Computed values

rhombohedral ordered AlP$_{0.4}$As$_{0.2}$Sb$_{0.4}$ [R3m], ε$_{biax}$ = -3% in the (0001) plane; DFT-r2SCAN (remark: without LO-TO splitting); highest-frequency Γ mode without LO–TO splitting: 459 1/cm
In3AlP3As [Amm2]; DFT-PBEsol; calculated minimum direct energy gap: 0.867 eV
CsBaIrH6 [F-43m]; PET-OMat-S+D3(BJ) (machine-learned potential); Hill shear modulus: 10.45 GPa; Young's modulus (Voigt–Reuss–Hill average): 28.04 GPa; stiffness matrix element C11: 47.66 GPa; stiffness matrix element C12: 20.40 GPa; stiffness matrix element C44: 8.74 GPa; ν (Hill average): 0.342
Zr2PbGeS6Se2 [Cm], at 3 GPa; PBEsol0; calculated minimum direct energy gap: 1.784 eV
monoclinic NaGaAs [C2/m]; HSE12 (remark: without LO-TO splitting); highest-frequency Γ mode without LO–TO splitting: 270 1/cm
monoclinic HgAl$_{2}$Se$_{2}$Te$_{2}$ [C2]; DFT-r2SCAN (remark: without LO-TO splitting); highest-frequency Γ mode without LO–TO splitting: 361 1/cm
L12 NiPt3 [Pm-3m]; DFT-HSE06 (remark: doubtful); formation energy from the elements: -0.14 eV per atom
wurtzite ZnS [P63mc]; HISS; calculated VBM–CBM gap: 3.99 eV [expt.: band gap 3.91 eV (2H, 2 K, gap at Gamma)]
AuSeH [P-1]; HSE06+D3(BJ); electronic density of states near the Fermi level (within about 0.2 eV): 0.031 states/eV per atom
orthorhombic NaIn$_{2}$I$_{3}$ [Immm], ε$_{biax}$ = -3% in the (010) plane; DFT-r2SCAN; maximum distance from Na to its first-shell neighbors: 3.456 Å; strain along the (010) plane normal: 0.874 %
rhombohedral Li$_{2}$TlAsBr$_{6}$ [R$\bar{3}$]; PET-OMat-S (machine-learned potential); minimum optical phonon frequency ω$_{min}$ at the Γ point (imaginary modes negative): 27.06 1/cm
orthorhombic ruthenium tetraphosphide (RuP$_{4}$) [C222$_{1}$]; DFT-PBEsol; CBM effective mass: 0.33 m_0
tetragonal TiPd$_{2}$Cu [I4/mmm], in the unit cell of HfPd$_{2}$Cu; DFT-PBEsol (remark: doubtful); intraband plasma energy for polarisation parallel to the c axis: 4.419 eV
rhombohedral PtNi [R$\bar{3}$m], ε$_{biax}$ = -1% in the (11$\bar{2}$0) plane; r2SCAN+rVV10; net magnetization: 0.56 μB per atom [expt.: unstrained PtNi (disordered, Fm-3m): saturation moment per atom 0.25 μB (disordered, vibrating sample magnetometer)]
monoclinic Ba$_{2}$SrIn$_{2}$AsP$_{3}$ [Cm]; PET-MAD-S 1.6 (machine-learned potential); aggregate shear-wave velocity V$_{S}$: 2.199 km s⁻¹; Debye temperature (elastic): 237.7 K
cubic NaCaHgSb [F$\bar{4}$3m]; mTASK (remark: doubtful); CBM effective mass: 0.25 m_0